First-principles data

VASP (PBE, half hole) gives H–Si–CH2–Si(O)–OH dimers at −1% strain a ΔE<sub>B</sub>(O 1s) of 0.12 eV and a Si 2p XPS shift of the left-hand atom of 0.54 eV.

Quantum ESPRESSO (PBE, equivalent core) predicts that a +1% strained surface of F–Si–O–Si(O)–CH<sub>3</sub> dimers has a ΔE<sub>B</sub>(O 1s) of -0.37 eV, a Si 2p XPS shift of the left-hand atom of 2.06 eV and a Si 2p chemical shift for the right-hand atom of 1.67 eV.